Simulation summary

Formula  Space group  Theory  Remark  Result
tetragonal NaGdOs₃Si₃  P4/nmm  r2SCAN meta-GGA  the magnetic order is undecided  maximum local moment m_max 7.05 μ_B; saturation magnetization 0.58 T; spin polarization ratio at the Fermi energy (absolute value) 7 %; magnetic energy difference ΔE = E_other − E_FM (lowest-energy other order) -0.1 meV per magnetic atom
trigonal Mn₂FeRh₃  P3̄m1  r2SCAN meta-GGA  -  maximum local moment m_max 3.79 μ_B; saturation magnetization 1.87 T; spin polarization ratio at the Fermi energy (absolute value) 78 %; magnetic energy difference ΔE = E_other − E_FM (lowest-energy other order) 47 meV per magnetic atom
CoNi3Pt2  P2/m  r2SCAN meta-GGA  -  maximum local moment m_max 2.12 μ_B; saturation magnetization 0.82 T; spin polarization ratio at the Fermi energy (absolute value) 59 %; magnetic energy difference ΔE = E_other − E_FM (lowest-energy other order) 16 meV per magnetic atom
trigonal TiV₂Mn₂Co  P3̄m1  r2SCAN meta-GGA  -  maximum local moment m_max 1.25 μ_B; saturation magnetization 0.21 T; spin polarization ratio at the Fermi energy (absolute value) 62 %
monoclinic LiCoP₂O₇  P2₁  r2SCAN+U  -  maximum local moment m_max 3.06 μ_B; saturation magnetization 0.00 T; magnetic energy difference ΔE = E_other − E_FM (lowest-energy other order) -16 meV per magnetic atom
K4Ti3Cl10  P21/c  r2SCAN+U  -  maximum local moment m_max 1.52 μ_B; saturation magnetization 0.00 T; magnetic energy difference ΔE = E_other − E_FM (lowest-energy other order) -39 meV per magnetic atom
trigonal KTh₂Ga₂Ge₂N₂  P3̄m1  r2SCAN+rVV10  the magnetic order is undecided  maximum local moment m_max 0.07 μ_B; saturation magnetization 0.03 T; spin polarization ratio at the Fermi energy (absolute value) 4 %
rhombohedral AgCuO₂  R3̄m  r2SCAN meta-GGA  -  maximum local moment m_max 0.98 μ_B; saturation magnetization 0.00 T; magnetic energy difference ΔE = E_other − E_FM (lowest-energy other order) -10 meV per magnetic atom
triclinic GaVO₃  P1̄  r2SCAN+U  -  maximum local moment m_max 1.50 μ_B; saturation magnetization 0.00 T; magnetic energy difference ΔE = E_other − E_FM (lowest-energy other order) -12 meV per magnetic atom
monoclinic Cu₃Re₂O₉  P2₁/m  r2SCAN meta-GGA  the magnetic order is undecided  maximum local moment m_max 0.43 μ_B; saturation magnetization 0.06 T; spin polarization ratio at the Fermi energy (absolute value) 100 %; magnetic energy difference ΔE = E_other − E_FM (lowest-energy other order) 5 meV per magnetic atom
rhombohedral Nb₂PSe₂  R3m  r2SCAN meta-GGA  the magnetic order is undecided  maximum local moment m_max 0.07 μ_B; saturation magnetization 0.04 T; spin polarization ratio at the Fermi energy (absolute value) 43 %; magnetic energy difference ΔE = E_other − E_FM (lowest-energy other order) 0.0 meV per magnetic atom
orthorhombic ZrFeCo  Imma  r2SCAN meta-GGA  -  maximum local moment m_max 2.56 μ_B; saturation magnetization 0.75 T; spin polarization ratio at the Fermi energy (absolute value) 14 %; magnetic energy difference ΔE = E_other − E_FM (lowest-energy other order) 35 meV per magnetic atom
perovskite NdVO₃  -  r2SCAN meta-GGA  4f moments left out  maximum local moment m_max 1.43 μ_B; magnetic energy difference ΔE = E_other − E_FM (lowest-energy other order) -23.2 meV per magnetic atom
monoclinic KTi₂S₄  P2₁/m  r2SCAN meta-GGA  the magnetic order is undecided  maximum local moment m_max 0.40 μ_B; saturation magnetization 0.07 T; spin polarization ratio at the Fermi energy (absolute value) 90 %; magnetic energy difference ΔE = E_other − E_FM (lowest-energy other order) 0.0 meV per magnetic atom
monoclinic Ni₃(Se₂O₇)(SeO₄)₂  C2/m  r2SCAN+U+rVV10  -  maximum local moment m_max 1.72 μ_B; saturation magnetization 0.00 T; magnetic energy difference ΔE = E_other − E_FM (lowest-energy other order) -8 meV per magnetic atom
tetragonal Ni₃As₄O₈  P4̄2₁c  r2SCAN+U  -  maximum local moment m_max 1.68 μ_B; saturation magnetization 0.00 T; magnetic energy difference ΔE = E_other − E_FM (lowest-energy other order) -7 meV per magnetic atom
half-Heusler MnPdTe  -  r2SCAN meta-GGA  -  maximum local moment m_max 4.35 μ_B; saturation magnetization 0.00 T; spin polarization ratio at the Fermi energy (absolute value) 0.00 %; magnetic energy difference ΔE = E_other − E_FM (lowest-energy other order) -15 meV per magnetic atom
triclinic NaGdCd₁₀O₈S₄  P1  r2SCAN meta-GGA  the magnetic order is undecided  maximum local moment m_max 6.83 μ_B; saturation magnetization 0.20 T; magnetic energy difference ΔE = E_other − E_FM (lowest-energy other order) 0.0 meV per magnetic atom
trigonal BaCo₃N₂  P3̄m1  r2SCAN meta-GGA  the magnetic order is undecided  maximum local moment m_max 1.73 μ_B; saturation magnetization 0.00 T; spin polarization ratio at the Fermi energy (absolute value) 0.00 %; magnetic energy difference ΔE = E_other − E_FM (lowest-energy other order) -21 meV per magnetic atom
tetragonal CoNi₂OsRhIr₂Pt₃  P4mm  DFT (PBEsol)  the magnetic order is undecided  maximum local moment m_max 1.89 μ_B; saturation magnetization 0.26 T; spin polarization ratio at the Fermi energy (absolute value) 22 %; magnetic energy difference ΔE = E_other − E_FM (lowest-energy other order) 2 meV per magnetic atom
Ba3Sr3RhSb2  P-62m  r2SCAN meta-GGA  -  maximum local moment m_max 0.41 μ_B; saturation magnetization 0.00 T; spin polarization ratio at the Fermi energy (absolute value) 0.00 %; magnetic energy difference ΔE = E_other − E_FM (lowest-energy other order) -135 meV per magnetic atom
monoclinic Mn₃(PO₄)₂ (manganous phosphate)  P2₁/c  HSE06 hybrid DFT  -  maximum local moment m_max 4.29 μ_B; saturation magnetization 0.00 T; magnetic energy difference ΔE = E_other − E_FM (lowest-energy other order) -19 meV per magnetic atom
orthorhombic AgCuF₃  Pnma  r2SCAN meta-GGA  -  maximum local moment m_max 0.74 μ_B; saturation magnetization 0.00 T; magnetic energy difference ΔE = E_other − E_FM (lowest-energy other order) -33 meV per magnetic atom
triclinic Ba₇Sr₁₆Fe₁₆SnN₃₂  P1  r2SCAN meta-GGA  -  maximum local moment m_max 1.79 μ_B; saturation magnetization 0.00 T